{"compound": "LaNiAgGa2", "space_group": "P4/nmm", "method": "DFT (r2SCAN)", "unscreened Drude ħω_p [eV]": 4.38, "smallest eigenvalue of the unscreened plasma frequency tensor [eV]": 2.92, "lowest-energy plasmon [eV]": 12.55, "−Re(ε)/Im(ε) at a wavelength of 633 nm": 0.55, "opaque-surface solar absorptance α_sol [%]": 36, "visible light transmission (VLT) through a 10 nm film [%]": 36}
{"compound": "NiRhZnGe", "space_group": "I-4m2", "method": "DFT (r2SCAN)", "unscreened Drude ħω_p [eV]": 6.05, "smallest eigenvalue of the unscreened plasma frequency tensor [eV]": 4.89, "lowest-energy plasmon [eV]": 18.40, "opaque-surface solar absorptance α_sol [%]": 41, "visible light transmission (VLT) through a 10 nm film [%]": 27, "hyperbolic bandwidth [eV]": 0.00}
{"compound": "CaMg5Au2", "space_group": "Immm", "method": "DFT (r2SCAN)", "unscreened Drude ħω_p [eV]": 5.93, "smallest eigenvalue of the unscreened plasma frequency tensor [eV]": 5.78, "lowest-energy plasmon [eV]": 9.70, "−Re(ε)/Im(ε) at a wavelength of 633 nm": 1.4, "opaque-surface solar absorptance α_sol [%]": 21, "visible light transmission (VLT) through a 10 nm film [%]": 33}
{"compound": "V3S", "space_group": "I-42m", "method": "DFT (r2SCAN)", "unscreened Drude ħω_p [eV]": 1.95, "smallest eigenvalue of the unscreened plasma frequency tensor [eV]": 1.70, "lowest-energy plasmon [eV]": 23.33, "−Re(ε)/Im(ε) at a wavelength of 633 nm": 0.09, "opaque-surface solar absorptance α_sol [%]": 36, "visible light transmission (VLT) through a 10 nm film [%]": 14}
{"compound": "Mg6Ag2Ga", "space_group": "Immm", "method": "DFT (r2SCAN)", "unscreened Drude ħω_p [eV]": 5.10, "smallest eigenvalue of the unscreened plasma frequency tensor [eV]": 4.66, "lowest-energy plasmon [eV]": 10.37, "−Re(ε)/Im(ε) at a wavelength of 633 nm": 1.6, "opaque-surface solar absorptance α_sol [%]": 17, "visible light transmission (VLT) through a 10 nm film [%]": 20}
{"compound": "LaRhBi", "space_group": "P-62m", "method": "DFT (r2SCAN)", "unscreened Drude ħω_p [eV]": 1.67, "smallest eigenvalue of the unscreened plasma frequency tensor [eV]": 1.44, "lowest-energy plasmon [eV]": 11.27, "opaque-surface solar absorptance α_sol [%]": 51, "visible light transmission (VLT) through a 10 nm film [%]": 22, "hyperbolic bandwidth [eV]": 0.00}
{"compound": "MgTi2Co3", "space_group": "P4/mmm", "method": "DFT (r2SCAN)", "unscreened Drude ħω_p [eV]": 4.24, "lowest-energy plasmon [eV]": 15.56, "opaque-surface solar absorptance α_sol [%]": 47, "visible light transmission (VLT) through a 10 nm film [%]": 18, "hyperbolic bandwidth [eV]": 0.00, "average interband dielectric loss factor ε″ over the 800–2500 nm band": 17}
{"compound": "SrPdGaSi2", "space_group": "I-4m2", "method": "DFT (r2SCAN)", "unscreened Drude ħω_p [eV]": 4.53, "smallest eigenvalue of the unscreened plasma frequency tensor [eV]": 3.64, "lowest-energy plasmon [eV]": 14.51, "opaque-surface solar absorptance α_sol [%]": 47, "visible light transmission (VLT) through a 10 nm film [%]": 25, "hyperbolic bandwidth [eV]": 0.00}
{"compound": "CaAu6Sn", "space_group": "P-1", "method": "DFT (r2SCAN)", "unscreened Drude ħω_p [eV]": 5.43, "smallest eigenvalue of the unscreened plasma frequency tensor [eV]": 4.49, "lowest-energy plasmon [eV]": 10.67, "−Re(ε)/Im(ε) at a wavelength of 633 nm": 1.1, "opaque-surface solar absorptance α_sol [%]": 28, "visible light transmission (VLT) through a 10 nm film [%]": 30}
{"compound": "Rh3Zn5", "space_group": "I4/mmm", "method": "DFT (r2SCAN)", "unscreened Drude ħω_p [eV]": 5.45, "smallest eigenvalue of the unscreened plasma frequency tensor [eV]": 4.60, "lowest-energy plasmon [eV]": 13.34, "−Re(ε)/Im(ε) at a wavelength of 633 nm": 0.33, "opaque-surface solar absorptance α_sol [%]": 39, "visible light transmission (VLT) through a 10 nm film [%]": 28}
{"compound": "Sc6Ga2ON", "space_group": "Fm-3m", "method": "DFT (r2SCAN)", "unscreened Drude ħω_p [eV]": 3.27, "lowest-energy plasmon [eV]": 0.70, "energy width of the transparent range above the plasmon [eV]": 0.00, "−Re(ε)/Im(ε) at a wavelength of 633 nm": 0.10, "opaque-surface solar absorptance α_sol [%]": 51, "visible light transmission (VLT) through a 10 nm film [%]": 24}
{"compound": "Ba2AuZn5", "space_group": "Cmcm", "method": "DFT (r2SCAN)", "unscreened Drude ħω_p [eV]": 2.97, "smallest eigenvalue of the unscreened plasma frequency tensor [eV]": 2.26, "lowest-energy plasmon [eV]": 9.68, "−Re(ε)/Im(ε) at a wavelength of 633 nm": 0.91, "opaque-surface solar absorptance α_sol [%]": 32, "visible light transmission (VLT) through a 10 nm film [%]": 32}
{"compound": "quaternary Heusler TiFeCoSn", "method": "DFT (r2SCAN)", "unscreened Drude ħω_p [eV]": 3.45, "lowest-energy plasmon [eV]": 18.60, "opaque-surface solar absorptance α_sol [%]": 48, "visible light transmission (VLT) through a 10 nm film [%]": 21, "average interband dielectric loss factor ε″ over the 800–2500 nm band": 22}
{"compound": "Hf2Fe3Co", "space_group": "R-3m", "method": "DFT (r2SCAN)", "unscreened Drude ħω_p [eV]": 3.85, "lowest-energy plasmon [eV]": 18.11, "opaque-surface solar absorptance α_sol [%]": 41, "visible light transmission (VLT) through a 10 nm film [%]": 16, "hyperbolic bandwidth [eV]": 0.00, "average interband dielectric loss factor ε″ over the 800–2500 nm band": 34}
{"compound": "Ni8SbP2", "space_group": "C2/m", "method": "DFT (r2SCAN)", "unscreened Drude ħω_p [eV]": 3.72, "smallest eigenvalue of the unscreened plasma frequency tensor [eV]": 2.85, "lowest-energy plasmon [eV]": 20.01, "−Re(ε)/Im(ε) at a wavelength of 633 nm": 0.10, "opaque-surface solar absorptance α_sol [%]": 44, "visible light transmission (VLT) through a 10 nm film [%]": 30}
{"compound": "Pd3PtCu12", "space_group": "P4/mmm", "method": "DFT (r2SCAN)", "unscreened Drude ħω_p [eV]": 6.78, "−Re(ε)/Im(ε) at a wavelength of 633 nm": 0.65, "opaque-surface solar absorptance α_sol [%]": 32, "visible light transmission (VLT) through a 10 nm film [%]": 28, "hyperbolic bandwidth [eV]": 0.00, "average interband dielectric loss factor ε″ over the 800–2500 nm band": 18}
{"compound": "Ba4CaLa3Te8", "space_group": "R-3m", "method": "r2SCAN+rVV10", "unscreened Drude ħω_p [eV]": 3.18, "lowest-energy plasmon [eV]": 1.24, "energy width of the transparent range above the plasmon [eV]": 0.00, "opaque-surface solar absorptance α_sol [%]": 72, "visible light transmission (VLT) through a 10 nm film [%]": 89, "hyperbolic bandwidth [eV]": 0.00}
{"compound": "D019 MoIr3", "method": "DFT (r2SCAN)", "unscreened Drude ħω_p [eV]": 5.55, "smallest eigenvalue of the unscreened plasma frequency tensor [eV]": 5.50, "opaque-surface solar absorptance α_sol [%]": 36, "visible light transmission (VLT) through a 10 nm film [%]": 10, "hyperbolic bandwidth [eV]": 0.00, "average interband dielectric loss factor ε″ over the 800–2500 nm band": 49}
{"compound": "Nb2Ga3", "space_group": "P4/m", "method": "DFT (r2SCAN)", "unscreened Drude ħω_p [eV]": 3.37, "smallest eigenvalue of the unscreened plasma frequency tensor [eV]": 3.29, "lowest-energy plasmon [eV]": 17.94, "opaque-surface solar absorptance α_sol [%]": 44, "visible light transmission (VLT) through a 10 nm film [%]": 24, "hyperbolic bandwidth [eV]": 0.00}
{"compound": "HfRh4", "space_group": "I4/m", "method": "DFT (r2SCAN)", "unscreened Drude ħω_p [eV]": 3.74, "smallest eigenvalue of the unscreened plasma frequency tensor [eV]": 3.62, "lowest-energy plasmon [eV]": 10.28, "−Re(ε)/Im(ε) at a wavelength of 633 nm": 0.33, "opaque-surface solar absorptance α_sol [%]": 30, "visible light transmission (VLT) through a 10 nm film [%]": 10}
{"compound": "Y3AuGe3", "space_group": "C2/m", "method": "DFT (r2SCAN)", "unscreened Drude ħω_p [eV]": 2.01, "smallest eigenvalue of the unscreened plasma frequency tensor [eV]": 1.75, "lowest-energy plasmon [eV]": 14.74, "opaque-surface solar absorptance α_sol [%]": 49, "visible light transmission (VLT) through a 10 nm film [%]": 25, "hyperbolic bandwidth [eV]": 0.00}
{"compound": "BaBiO3", "space_group": "C2/m", "method": "DFT (r2SCAN)", "unscreened Drude ħω_p [eV]": 2.31, "smallest eigenvalue of the unscreened plasma frequency tensor [eV]": 0.17, "lowest-energy plasmon [eV]": 1.49, "interband absorption edge [eV]": 0.66, "energy width of the transparent range above the plasmon [eV]": 0.00, "opaque-surface solar absorptance α_sol [%]": 74}
{"compound": "Pu3SnH", "space_group": "Pm-3m", "method": "DFT (r2SCAN)", "unscreened Drude ħω_p [eV]": 1.88, "lowest-energy plasmon [eV]": 12.35, "opaque-surface solar absorptance α_sol [%]": 49, "visible light transmission (VLT) through a 10 nm film [%]": 25, "average interband dielectric loss factor ε″ over the 800–2500 nm band": 22}
{"compound": "Ba2PdAu3", "space_group": "Pmm2", "method": "DFT (r2SCAN)", "unscreened Drude ħω_p [eV]": 3.46, "smallest eigenvalue of the unscreened plasma frequency tensor [eV]": 2.87, "lowest-energy plasmon [eV]": 7.67, "opaque-surface solar absorptance α_sol [%]": 56, "visible light transmission (VLT) through a 10 nm film [%]": 41, "hyperbolic bandwidth [eV]": 0.00}